When Ga$_{2}$Se$_{5}$ (I4/m) is calculated with DD-RSH-CAM, the computed widest gap near the Fermi level is 2.462 eV and the computed gap between filled and empty levels is 2.462 eV.

When Hf12IrPt3 (Fm-3) is calculated with PET-MAD-S 1.6 (machine-learned potential), the volume is 19.4 Å³/atom.

When neutral H$_\text{i}$ in Ir$_{6}$TaW (P$\bar{6}$m2) (24-atom cell) is calculated with vdW-DF3-opt2, the density of states within about 0.4 eV of the Fermi level is 0.472 states/eV per atom.

When Pb$_\text{In}$ in Cu$_{6}$InO$_{8}$ (Fm$\bar{3}$m) (1 in 4) is calculated with r2SCAN+rVV10, the density of states within about 0.4 eV of the Fermi level is 0.424 states/eV per atom.

When a (0001)-oriented Ir surface (R$\bar{3}$m) (13.3 Å film) is calculated with HISS, the density of states within about 0.2 eV of the Fermi level is 0.716 states/eV per atom.

When a (100)-oriented Ge$_{2}$HfNi$_{2}$ surface (I4/mmm) (7.6 Å film) is calculated with HISS (remark: doubtful: it includes the strain energy of another functional's geometry), the surface energy is 2.16 J/m2.

We ran DFT-PBEsol on a (100)-oriented IPtSr$_{2}$ surface (P2$_{1}$/m) (12.3 Å film) (remark: doubtful) and found that its density of states within about 0.2 eV of the Fermi level is 0.378 states/eV per atom.

We ran DFT-PBEsol on the (100) surface of BaIrCu (C2/m) (10.6 Å film) and found that its work function is 2.55 eV.

We ran DFT-PBEsol on CrHf$_{2}$N$_{4}$Ti$_{2}$ (Cm) and found that its density of states within about 0.4 eV of the Fermi level is 0.378 states/eV per atom, its spin polarisation near the Fermi level is -12.31 %, its largest spin moment on one atom is 0.506 μB and its energy of mixing from Ti4CrN4 and Hf4CrN4 in the I4/m structure is 32.74 meV/atom.

When a (110)-oriented Cu$_{2}$HfSe$_{2}$Te surface (C2/m) (3.8 Å film) is calculated with optB88-vdW (remark: doubtful: it includes the strain energy of another functional's geometry), the surface energy is 0.49 J/m2.

When CsKAc2Cl8 (Imma) is calculated with DFT-HSE06, the volume is 33.3 Å³/atom.

We ran DFT-r2SCAN on a (110)-oriented CoPt$_{3}$ surface (Pmmm) (6.6 Å film) and found that its density of states within about 0.2 eV of the Fermi level is 0.997 states/eV per atom and its largest spin moment on one atom is 2.309 μB.

When Se$_\text{P}$ (site 1 of 8) in Al$_{3}$B$_{2}$Ga$_{3}$P$_{8}$ (R3m) (1 in 24) is calculated with r2SCAN+D3(BJ), the substitution energy is 0.51 eV.

We ran MACE-MPA-0 (machine-learned potential) on neutral V$_\text{N}$ (site 2 of 2) in FeN$_{6}$Ti$_{5}$ (C2/m) (36-atom cell, from the pure elements) (remark: not the ground state) and found that its formation energy is 1.96 eV.

We ran optB88-vdW on a neutral Rh vacancy in Hf2RhAu3 (P4mm) (24-atom cell, from the pure elements) (remark: doubtful: it includes the strain energy of another functional's geometry) and found that its formation energy is 1.66 eV.

When the (10-10) surface of LuCuAl (P-62m) (6.0 Å film) is calculated with DFT-r2SCAN (remark: doubtful), the density of states within about 0.2 eV of the Fermi level is 0.871 states/eV per atom.

We ran DFT-HSE06 on a (100)-oriented CsCuNa$_{2}$S$_{2}$ surface (I4/mmm) (4.9 Å film) and found that its ionization potential is 3.98 eV.

We ran DFT (LDA) on BaBiF$_{2}$Sr (I4mm) and found that its computed band gap is 0.00 eV.

When a slab model of the (101) surface of Ga$_{2}$PdSc$_{3}$ (about 9 Å thick ({310} on the underlying cubic axes), with In for the outermost Ga) is calculated with vdW-DF-cx, the density of states within about 0.2 eV of the Fermi level is 0.838 states/eV per atom.

When W$_\text{Al}$ in cubic AlSb (1 in 27) is calculated with r2SCAN+D3(BJ), the net spin moment of the cell is 1 μB and the largest spin moment on one atom is 0.784 μB.

We ran DFT-r2SCAN on a neutral Zn vacancy in Hg2ZnO3 (Cmc21) (36-atom cell) (remark: doubtful: the moment doesn't fit the electron count, so bands are partly filled on this k-mesh) and found that its net spin moment of the cell is 0.831 μB and its largest spin moment on one atom is 0.193 μB.

When a neutral Nb vacancy (next to 2 Ge, 2 Nb, 6 Si and 2 Ti) in Ti4Nb4Si5Ge3 (Pm) (32-atom cell, from the pure elements) is calculated with DFT-PBEsol, the formation energy is 2.07 eV.

When a (11$\bar{2}$0)-oriented Ge$_{2}$Sr surface (R$\bar{3}$m) (8.2 Å film) is calculated with DFT-r2SCAN, the mean distance to the nearest neighbour is 2.672 Å, the distance between the film's outermost nuclei is 6.639 Å and the shortest distance between two atoms is 2.415 Å.

When Al$_\text{Ge}$ (site 2 of 3) in AgGe$_{4}$Ni$_{3}$Y$_{2}$ (C222) (1 in 12) is calculated with vdW-DF-C09 (remark: doubtful: it includes the strain energy of another functional's geometry), the substitution energy is -0.18 eV.

We ran rev-vdW-DF2 on AlCr$_{2}$InSe$_{6}$ (Cm) and found that its hole mass (harmonic mean over directions) is 0.518 m_e, its largest spin moment on one atom is 2.967 μB and its energy of mixing from CrAlSe3 and CrInSe3 in the Cmc21 structure is 9.455 meV/atom.

We ran DFT-HSE06 on a (100)-oriented CK$_{2}$N$_{2}$ surface (C2/m) (10.9 Å film) and found that its surface energy is 0.47 J/m2.

When Ti4SiBi2 (I4/mcm) is calculated with DFT-HSE06 (remark: doubtful: it includes the strain energy of another functional's geometry), the formation energy is -0.51 eV/atom.

We ran DFT-r2SCAN on a (010)-oriented AlAuCaSr surface (Amm2) (8.7 Å film) and found that its mean distance to the nearest neighbour is 2.825 Å, its distance between the film's outermost nuclei is 6.732 Å and its shortest distance between two atoms is 2.484 Å.

When the (110) surface of HfZrMoZn (P4mm) (4.8 Å film) is calculated with r2SCAN+SOC, the work function is 4.17 eV.

We ran DFT-PBEsol on CuTe$_{2}$Ti$_{6}$ (P$\bar{6}$2m) and found that its formation energy is -0.41 eV/atom.

When Sb$_\text{Si}$ in O$_{5}$SiSr$_{3}$ (P4/ncc) (1 in 4) is calculated with LC-ωPBE (remark: doubtful), the computed widest gap near the Fermi level is 7.170 eV.

When a nanosheet of Hf$_{3}$S$_{3}$Se$_{2}$Te (R3) (2 layers) is calculated with r2SCAN+D3(BJ), the electron affinity is 4.89 eV.